Calculated properties

Calculations on NbAl (space group P4/nmm, No. 129) with DFT (r2SCAN) yield a ρλ perpendicular to the c-axis of 9.358 10⁻¹⁶ Ω m² and a product of resistivity and electron mean free path along the c direction of 12.66 10⁻¹⁶ Ω m².
With DFT (PBEsol), we obtain for NbV2 (space group Fd-3m, No. 227) a lowest zone-centre optic mode frequency (negative when imaginary) of 183.8 cm⁻¹.
With DFT (r2SCAN), we obtain for VPd3Se4 (space group P-43m, No. 215) (in the VNi3Se4 lattice) a lowest zone-centre optic mode frequency (negative when imaginary) of 30.80 cm⁻¹.
With rev-vdW-DF2, we obtain for ZnAl2SnO6 (space group P-3m1) (+0.8% biaxial strain in the (0001) plane) a lowest zone-centre optic mode frequency (negative when imaginary) of 59.32 cm⁻¹.
With rev-vdW-DF2, we obtain for 1T-HfSe2 (+0.5% axial strain in the [0001] direction) a strain energy per atom of 0.035 meV per atom and a tension-positive uniaxial stress of 0.188 GPa.
Calculations on NbIrCuAl (space group F-43m, No. 216) with DFT (PBEsol) yield a DOS near EF (about ±0.2 eV) of 0.238 states/eV per atom and a mean Fermi speed of 1.760 10⁵ m/s.
Calculations on AgIn3As2Se2 (space group P-4m2, No. 115) with DFT (PBEsol) yield a shear modulus (VRH average) of 19.06 GPa, a Hill-averaged Young's modulus of 51.22 GPa, a single-crystal elastic constant C11 of 87.08 GPa, a single-crystal elastic constant C12 of 31.30 GPa, a single-crystal elastic constant C13 of 46.05 GPa and a single-crystal elastic constant C33 of 70.04 GPa.
With DFT (r2SCAN), we obtain for Ba2OPo (space group P4/nmm, No. 129) a theoretical minimum vertical band gap of 2.064 eV.